Calculated properties

Within r2SCAN, a silicon substitutional on arsenic neighboring lithium in an interstitial position (Si_As–Li_i) in zincblende gallium arsenide (space group F-43m, No. 216) (charge 0, C3v symmetry, local vibrational mode: the 2nd highest of 4, shared by the defect's Si and Li, 2-fold degenerate) is found to have a harmonic frequency shift on replacing the defect's ⁷Li with ⁶Li of 24.2 cm-1 and a Δω_harm (²⁸Si→³⁰Si at defect Si) of -1.5 cm-1.
monolayer NbOI2 in the NbOI2-type structure (-2% uniaxial strain, halogen-bridged axis, chain axis fixed, relaxed from polar start) was studied in PBEsol (remark: the same calculation in r2SCAN+rVV10 missed its lab check), where its metal off-centring along the M–O chain axis equals 0.044 Å.
A Hf atom (in C6H18HfN3; bonded to 3 N, and to C of the surface) of the adsorbed product of the step C-H* + Hf(NMe2)4 → C-Hf(NMe2)3* + HNMe2 on diamond(111) with a full monolayer of H, one on each top C (at a coverage of 1.14/nm²) was studied in r2SCAN+rVV10 (remark: the product may have lower forms), where its d(Hf–N) equals 2.03 Å, its adsorbate–substrate bond distance d(Hf–C) equals 2.47 Å and its Δz above the uppermost heavy atom of the adsorbate-free surface equals 2.6 Å.
V_C near the nitrided SiO2/4H-SiC interface on the polar faces (0.8 Å into the 4H-SiC from interface 2, the C face, (000-1), of 4H-SiC against nitrided SiO2, at a site bonded to 1 O + 3 Si) was studied in HSE06 (remark: one site in one model; one charge is only metastable; this method missed its lab check), where its ε_vert(0 → -1) − E_VBM of 4H-SiC equals 3.68 eV, its reorganization energy in the final charge state, q = 0 → -1 equals 0.36 eV, its ε_vert(-1 → 0) − E_VBM of 4H-SiC equals 2.61 eV, its reorganization energy in the final charge state, q = -1 → 0 equals 0.72 eV and its mass-weighted structural difference between the equilibrium geometries in charge states 0 and -1 equals 2.5 amu^½ Å.
Within PBEsol + Landauer transport, Cu substituting for Si at the (101) twin boundary in MnP-type NiSi (1.98 solute atoms per nm²) (remark: the same calculation in r2SCAN missed its lab check on pure metals' clean boundaries; a lower structure may exist; may not be converged) is found to have a RA_doped − RA_clean of 0.68 fΩ m², an areal resistance of 2.28 fΩ m², an average probability of electron reflection of 59.1 % and a Landauer conductance per unit area of 0.2589 ×10¹⁵ S/m².
Within rev-vdW-DF2, the reaction Ru(C2H5)Cp(CO)2* → Ru(C2H5)Cp(CO)* + CO* on Ru(10-15) precovered with 8.9 O per nm² (1.69 nm² cell) (remark: this method missed its lab check on clean surfaces' barriers; the layer rearranges into a higher form than its reference, and a lower one may exist; the layer has a lower arrangement that the search missed; the barrier may be too high, as the path starts above the reactants' lowest state; the search may have missed a lower arrangement of the layer) is found to have an ETS − EIS, with the adsorbed reactant as initial state of 0.71 eV.
Bromine interstitial migration in rhombohedral lanthanum aluminate (space group R-3c, No. 167) (path: the lowest for long-range travel, charge +1) was studied in HSE06 (remark: an unconfirmed saddle; not checked against measurements), where its Em equals 1.92 eV.
The recoil ejection of AlF2 from the surface of non-crystalline Al2O3 with OH, rearranged, then with added HF at an areal density of 5.4 nm⁻² (outward normal kick, whole AlF2 moiety, anchored by 2 Al-O and 1 Al-F bonds, Al 1.29 Å below the highest atom, 1.11 nm² cell, 0 K) was studied in r2SCAN molecular dynamics (remark: not checked against measurements; may be off, as the trajectory didn't conserve energy well; a learned potential made the glass), where its estimated residual outward kinetic energy of AlF3(OH2) after escape, for a recoil energy of 10.2 eV equals 0.34 eV.
aqueous [Co(C6H18N4)(H2O)2]²⁺ (octahedral, quartet, ligand bound by 4 amine N; ligand, in any protonation state: triethylenetetramine) was studied in ωB97M-V/SMD//B3LYP-D4 with no outer waters, where its intrinsic atomic orbital partial charge on cobalt equals 1.34 e, its intrinsic atomic orbital charge on the triethylenetetramine ligand equals 0.50 e, its IAO charge per coordinated H2O (avg.) equals 0.08 e, its partial charge on the most positive H atom from intrinsic atomic orbital analysis equals 0.431 e and its integrated spin density on Co equals 2.75.
An In atom (bonded to 5 O; to 6 O without the defect; 2.88 Å from the defect) at an O vacancy holding one H (charge -1; as H on metal; the missing O was bonded to 2 In and 2 Ga; nearest metals Ga at 1.7 Å, Ga at 1.9 Å, In at 2.9 Å, In at 3.4 Å and In at 3.4 Å) in amorphous In-Ga-Zn oxide (In:Ga:Zn = 3:2:1) was studied in r2SCAN (remark: such values missed their lab check, which had only other elements; a learned potential made the glass; it may ionize in a larger cell; metals trap two of the electrons, and in HSE06 such forms are almost never as stable as charge +1; includes a lasting rearrangement of the glass), where its ¹¹⁵In quadrupolar coupling constant C_Q equals -228 MHz and its electric-field-gradient (EFG) asymmetry η equals 0.58.
The reaction BH3(g) + Cl* → BH2* + HCl(g) (exchange with a surface group; the two bonds swap partners) at a surface Ge atom on Cl-covered Ge(001)-2×1 (2.56 nm² cell) was studied in r2SCAN+rVV10, where its bond distance of the new B-Ge bond in the product state equals 2.11 Å.
Within LC-ωPBE-D3(BJ)/SMD//B3LYP-D4, the reaction of OH⁻(aq) with the low-k SiOCH model cluster Si(OH)3-CH3 that cleaves the Si–C bond (2 additional explicit H₂O, etchant at 1 mol L⁻¹, associative reaction path) (remark: this method missed its lab check) is found to have a G(reactant complex) − G(separated reactants) at 25 °C of -3.6 kJ mol⁻¹, a first transition-state free energy referenced to the reactants at infinite separation (silicon–oxygen bond formation, 25 °C) of 45.1 kJ mol⁻¹, a G(adduct intermediate) − G(separated reactants) at 25 °C of 32.3 kJ mol⁻¹, a Gibbs free energy of TS2 (Si–C bond cleavage with H transfer) relative to the separated reactants at 25 °C of 130.2 kJ mol⁻¹ and a G_rel of the product complex (25 °C, reference: infinitely separated reactants) of -91.5 kJ mol⁻¹.
Within RPBE//r2SCAN+rVV10, the reaction N(surface) + 3/2 Cl2(g) → 3 Cl(surface) + 1/2 N2(g) on VN(100), initially unterminated, after 1.5 N/nm² were exchanged for 3 Cl each (cell area 0.67 nm²) (remark: not checked against measurements; its electronic state is in doubt) is found to have a mean differential reaction energy over the range from zero to this coverage of -3.61 eV.
Within rev-vdW-DF2, Mo(cyclo[CCHCHCHCHCH])(CO)3 adsorbed on Mo(110) precovered with 11.4 O per nm² (A = 1.75 nm²) (remark: this method missed its lab check on clean surfaces; an adsorbate's ring lies on the surface, and has nearly left its metal; the layer has a lower arrangement that the search missed) is found to have a change in adsorption energy relative to the clean surface (positive = weaker binding) of 4.06 eV.
Within HSE06 ΔSCF on r2SCAN+rVV10 geometries, an O atom (in BClHO; bonded to H and B; donating an H bond to O) of the adsorbed product of the step O-BCl2* + H2O → O-BCl(OH)* + HCl (earlier: BCl3 binds at O-H and loses Cl as HCl) on amorphous InGaZnO4 with 6.9 OH per nm² (coverage 0.86 per nm²) (remark: its lab check passed, but had no case like this; one small patch, and a learned potential made the glass; the surface is metastable, as it has a lower form; the product may have lower forms) is found to have an O 1s binding energy (referenced to the vacuum level of the adsorbate-free surface, calibrated to one measured line) of 536.84 eV and an O 1s relative binding energy (substrate line set to zero) of 2.31 eV.
The band of the In-Cl stretch of Cl bonded to In (one mode per cell) at the reacting site after the step HfCl4 → HfCl3* + Cl* on adsorbate-free InP(110) (simulation cell of 1.5 nm²) was studied in r2SCAN+rVV10 (remark: the product may have lower forms), where its average bond length for the stretching mode equals 2.382 Å.
Within r2SCAN+rVV10, the etch step *GeF + HF(g) → *GeF-F + H (on 1 O) (HF splitting its H-F bond) on fluorinated rutile GeO2(110), with 5.6 terminal F and 5.6 bridging F per nm² (1.07 nm² cell) (remark: other bonds change too; sensitive to the slab's thickness) is found to have a μ⊥(TS) − μ⊥(initial surface) per cell, positive toward the vacuum of 0.17 e Å.
Within PBEsol on rescaled r2SCAN geometries, one Cl atom captured by the Si monovacancy in cubic trinickel silicide (Ni3Si) (space group Pm-3m, No. 221) (remark: not checked against measurements; the small cell strains the interstitial, raising its energy) is found to have a base-10 logarithm of the number of vacancies per host atom needed to bind half of the chlorine atoms at 100 °C of -78.0, a base-10 logarithm of the number of vacancies per host atom needed to bind half of the chlorine atoms at 400 °C of -43.3 and a base-10 logarithm of the number of vacancies per host atom needed to bind half of the chlorine atoms at 800 °C of -27.2.
Nb on W's site next to P on Se's site in 2H-WSe2 (space group P63/mmc) (2H polytype, at the measured lattice, charge 0, Cs symmetry, local vibrational mode: the 2nd highest of 3) was studied in RPBE, where its harm. freq. equals 352 cm-1.
Within harmonic transition-state theory on rev-vdW-DF2, the reaction cyclo[CH2CH2CH2CHCHCH]* → chd* + H* on Si-terminated hexagonal MoSi2(10-11) (chd: 1,3-cyclohexadiene) (remark: this method missed its lab check on barriers) is found to have a log10 kf(200 °C) in s⁻¹ of 4.1, a log10 kf(300 °C) in s⁻¹ of 5.5, a log10 kf(400 °C) in s⁻¹ of 6.4 and a log10 of the site-normalized backward rate constant in s⁻¹ at unit coverages, 300 °C of 3.6.
The removal of one surface atom as NH3(g) on reconstructed clean β-Si3N4(0001) surface after adsorption of 9.3 H/nm² (cell area 1.50 nm²) was studied in r2SCAN+rVV10 (remark: not checked against measurements; a rebuilt layer, which a real surface needn't reach; an upper bound), where its minimum removal energy over the sites sampled, any ligands coming from the surface equals 5.45 eV.
A C atom (bonded to H, 2 C and Pt; one of 4 alike) of intact adsorbed Pt(MeCp)Me3 on bare monoclinic-phase HfO2 (-111) substrate (at a coverage of 0.76/nm²) was studied in r2SCAN ΔSCF on r2SCAN+rVV10 geometries (remark: not checked against measurements), where its core-level C 1s binding-energy shift (relative to C bonded to H, 2 C and Pt in gaseous Pt(MeCp)Me3, a mean over 4 such atoms) equals -0.02 eV, its initial-state part of the C 1s shift (relative to C bonded to H, 2 C and Pt in gaseous Pt(MeCp)Me3, a mean over 4 such atoms) equals 0.84 eV and its final-state (screening) part of the C 1s shift (relative to C bonded to H, 2 C and Pt in gaseous Pt(MeCp)Me3, a mean over 4 such atoms) equals -0.86 eV.
gaseous AsFBr2 (name: dibromofluoroarsine) was studied in G0W0@ωB97X-D3(BJ)//ωB97X-D3(BJ), where its ionization energy of occupied level 1, counted from the highest, degenerate levels grouped equals 10.6 eV, its ionization energy of occupied level 2, counted from the highest, degenerate levels grouped equals 10.8 eV, its ionization energy of occupied level 3, counted from the highest, degenerate levels grouped equals 11.2 eV, its ionization energy of occupied level 4, counted from the highest, degenerate levels grouped equals 11.7 eV, its ionization energy of occupied level 5, counted from the highest, degenerate levels grouped equals 12.5 eV and its ionization energy of occupied level 6, counted from the highest, degenerate levels grouped equals 13.2 eV.
Lu-doped polar orthorhombic HfO2 (Pca2₁) with Lu on 6.25% of cation sites and charge-compensating vacancies on 1.56% of O sites (ε = -2% (biaxial), (111) film, Hf30Lu2O63 SQS supercell, uniform P reversal, oxygen moving across the cation planes via a Pbcm structure) was studied in HSE06 on r2SCAN+rVV10 geometries, where its theoretical bandgap (at the transition state) equals 4.49 eV.
The band of the Mo-O stretch of OH bonded to Mo (mixed with the torsion of OH bonded to Mo; 2 modes per cell) at the reacting site after the step O-MoOCl3* + H2O → O-MoOCl2(OH)* + HCl (earlier: MoOCl4 binds at O-H and loses Cl as HCl) on hydroxylated α-cristobalite SiO2(101) (single silanols, 4.9 OH/nm²) (simulation cell of 1.6 nm²) was studied in r2SCAN+rVV10 (remark: not checked against measurements; the product may have lower forms; less sure, as it couples to atoms that were held), where its IR intensity per cell from the dynamic dipole normal to the surface equals 11 km/mol.
A Ga atom (bonded to 4 O; 3.88 Å from the defect) at an O vacancy (charge +2; the missing O was bonded to 2 In and 2 Zn; nearest metals In at 2.4 Å, In at 2.4 Å, Zn at 2.6 Å, Zn at 3.4 Å and Zn at 3.5 Å) in non-crystalline In–Ga–Zn oxide with [In]:[Ga]:[Zn] = 2:1:3 was studied in HSE06 on r2SCAN geometries (remark: such values missed their lab check; a learned potential made the glass; the sign means little, as η is near 1), where its ⁷¹Ga quadrupole coupling C_Q (eQV_zz/h) equals -14.9 MHz.
An O atom (bonded to 2 Ga and 1 Zn; 3.64 Å from the defect) at interstitial H (charge -1; as a hydroxyl; nearest metals Ga at 2.4 Å, Ga at 2.7 Å, Ga at 2.7 Å, In at 2.7 Å and In at 2.8 Å) in non-crystalline In–Ga–Zn oxide with [In]:[Ga]:[Zn] = 1:3:2 was studied in r2SCAN (remark: not checked against measurements; a learned potential made the glass; metals trap two of the electrons, and in HSE06 such forms are almost never as stable as charge +1; without the cell's charged background, about 0.2 eV higher per unit of positive charge; with the core hole its sign may differ), where its O 1s binding energy shift in the initial-state approximation, relative to the O mean in the pristine film equals -0.10 eV and its O 1s binding energy shift in the initial-state approximation, relative to the same atom without the defect equals 0.06 eV.
aluminum-doped GaSb (F-43m) with a dopant concentration of 5.5×10²⁰ atoms/cm³ (3.12% of the gallium replaced) (ordered doping with neutral centers, lattice parameters constrained to undoped r2SCAN+rVV10 values, excluding spin-orbit coupling) was studied in r2SCAN (remark: not checked against measurements), where its EV(doped) − EV(undoped) with the host cores aligned equals -0.011 eV, its fraction of spectral weight preserved at the valence band edge equals 100 %, its aluminum character of the valence band edge equals 0.4 %, its ΔEC on doping (host-core aligned) equals 0.037 eV, its Bloch character retained by the conduction band edge equals 99 % and its Al-projected weight of the conduction-band edge equals 0.4 %.
Within r2SCAN+rVV10 on rev-vdW-DF2 geometries, an ordered monolayer of the phosphonic acid C12H24F3O3P (R-PO(OH)2 → RPO3H* + H*, R = 12,12,12-trifluorododecyl, H* on a surface anion) on uncoated AlN(10-10) substrate (remark: not checked against measurements; a small difference, which magnifies errors; at one density or more, protons moved, so the layer isn't quite the equation's product; at one density or more, the molecules pull a cation off the surface, and may etch it) is found to have a ΔE per added molecule (3.24 → 4.32 molecules/nm², ΔE < 0 favorable) of -4.3 eV.
Fe migration by the interstitial mechanism in HfSiO4 (space group I41/amd) (path: the lowest for long-range travel along one line, charge +3) was studied in HSE06 (remark: the supercell may bias an open shell's anisotropy; not checked against measurements), where its minimum eigenvalue of ΔPij = Pij(saddle) − ⟨Pij(ground state)⟩, averaged over orientations, P being the elastic dipole tensor (positive for expansion) equals -2.4 eV, its intermediate principal component of the activation elastic dipole, saddle point minus orientation-averaged ground state (positive if it expands the crystal) equals 1.5 eV and its highest principal value of the activation elastic dipole tensor (saddle point minus orientation-averaged ground state, positive for expansion) equals 3.9 eV.
Within rev-vdW-DF2, an ordered monolayer of the phosphonic acid C11H26NO3P (R-PO(OH)2 → RPO3H* + ½ H2, R = 11-aminoundecyl) on bare TiN(100) (4.48 molecules per nm², 2 per cell) (remark: not checked against measurements) is found to have a ΔE_rxn per molecule (vs uncoated surface + gas, negative if favourable) of -4.04 eV, an area-normalised energy of reaction between the uncoated substrate and the vapour (negative when exothermic) of -18.1 eV/nm² and a work function of the surface without the monolayer of 3.19 eV.
A gallium substitutional on tin neighboring a gallium substitutional on tin (GaSn–GaSn) in cassiterite (tin dioxide) (charge -1, spin 1/2, about Cs symmetry, nucleus: Sn with 6 O at 2.05 to 2.09 Å, 3.76 Å from the atom with the most spin) was studied in PBEsol on HSE06 geometries, where its ∫(ρ↑ − ρ↓) dV over the atom's Voronoi cell equals -0.001 electrons.